Al2Zn2Ba in #139 by r2SCAN → colour CIELAB (L*) 78, colour CIELAB (a*) 0.00, colour CIELAB (b*) 0.00, colour CIELAB (C*) 0.00
Rh2Te3 in R-3c by r2SCAN → colour CIELAB (L*) 78, colour CIELAB (a*) -4, colour CIELAB (b*) 0.00, colour CIELAB (C*) 4
ZnCoFe2N in #123 by r2SCAN → colour CIELAB (L*) 74, colour CIELAB (a*) -1, colour CIELAB (b*) 3, colour CIELAB (C*) 3
Ta2NbRh in P42/mmc by r2SCAN → colour CIELAB (L*) 85, colour CIELAB (a*) -1, colour CIELAB (b*) -1, colour CIELAB (C*) 1
La2CuGe3 in Fmmm by r2SCAN → colour CIELAB (L*) 73, colour CIELAB (a*) 4, colour CIELAB (b*) 2, colour CIELAB (C*) 4
Sn3CuSr in #107 by r2SCAN → colour CIELAB (L*) 81, colour CIELAB (a*) 1, colour CIELAB (b*) -2, colour CIELAB (C*) 2
In2Mg6Ac in #123 by r2SCAN → colour CIELAB (L*) 88, colour CIELAB (a*) 1, colour CIELAB (b*) -1, colour CIELAB (C*) 2
Sc2RhPtIn4 in Amm2 by r2SCAN → colour CIELAB (L*) 77, colour CIELAB (a*) 1, colour CIELAB (b*) -3, colour CIELAB (C*) 3
Zn2NiCo in #123 by r2SCAN → colour CIELAB (L*) 78, colour CIELAB (a*) 2, colour CIELAB (b*) 9, colour CIELAB (C*) 9
Zn4AuPt5 in #123 by r2SCAN → colour CIELAB (L*) 81, colour CIELAB (a*) 0.00, colour CIELAB (b*) 6, colour CIELAB (C*) 6
In3Rh2Ti2 in #166 by r2SCAN → colour CIELAB (L*) 74, colour CIELAB (a*) 3, colour CIELAB (b*) -1, colour CIELAB (C*) 3
Al2ZnAu7 in #139 by r2SCAN → colour CIELAB (L*) 92, colour CIELAB (a*) 0.00, colour CIELAB (b*) 8, colour CIELAB (C*) 8
Pd3IrSc2Si4 in #115 by r2SCAN → colour CIELAB (L*) 77, colour CIELAB (a*) 0.00, colour CIELAB (b*) 2, colour CIELAB (C*) 2
Re6CoPd in P-6m2 by r2SCAN → colour CIELAB (L*) 80, colour CIELAB (a*) -1, colour CIELAB (b*) -4, colour CIELAB (C*) 4
Rh2TiMg2 in #65 by r2SCAN → colour CIELAB (L*) 78, colour CIELAB (a*) 1, colour CIELAB (b*) 0.00, colour CIELAB (C*) 1
Bi2Te3-type indium(III) telluride in #166 by r2SCAN+rVV10 → colour CIELAB (L*) 72, colour CIELAB (a*) -2, colour CIELAB (b*) -7, colour CIELAB (C*) 7
Pt3LaSb in #107 by r2SCAN → colour CIELAB (L*) 76, colour CIELAB (a*) -6, colour CIELAB (b*) 3, colour CIELAB (C*) 6
Ga3RhRu2 in #65 by r2SCAN → colour CIELAB (L*) 70, colour CIELAB (a*) -5, colour CIELAB (b*) -3, colour CIELAB (C*) 6
GaAu6Sr in #166 by r2SCAN → colour CIELAB (L*) 84, colour CIELAB (a*) -2, colour CIELAB (b*) 4, colour CIELAB (C*) 4
Sc4As2TeSe in #10 by r2SCAN → colour CIELAB (L*) 62, colour CIELAB (a*) -1, colour CIELAB (b*) -3, colour CIELAB (C*) 3
Rh5PdIn6 in Cmmm by r2SCAN → colour CIELAB (L*) 74, colour CIELAB (a*) 1, colour CIELAB (b*) 8, colour CIELAB (C*) 8
W4LaO12 in #229 by r2SCAN+U → colour CIELAB (L*) 64, colour CIELAB (a*) 49, colour CIELAB (b*) 74, colour CIELAB (C*) 89
TiNbRu2 in Fm-3m by r2SCAN → colour CIELAB (L*) 80, colour CIELAB (a*) 0.00, colour CIELAB (b*) -5, colour CIELAB (C*) 5
GaAu3Ca in #205 by r2SCAN → colour CIELAB (L*) 86, colour CIELAB (a*) -2, colour CIELAB (b*) 7, colour CIELAB (C*) 8